compound	symmetry	system	theory	remark	result
RhSi (rhodium silicide)	Pnma	rhodium-on-silicon-site plus silicon monovacancy pair	PBEsol + transition-state theory with r2SCAN vibrations	the same calculation in r2SCAN missed its lab check on diffusion in compounds; a lower path may exist	log10 of the defect diffusion coefficient along the b axis in cm²/s at 300 °C -11.0
TiSi2 (titanium disilicide)	Cmcm	silicon self-interstitial	PBEsol + transition-state theory with r2SCAN vibrations	the same calculation in r2SCAN missed its lab check on diffusion in compounds	base-10 logarithm of the a-axis defect diffusivity in cm²/s at 300 °C -9.4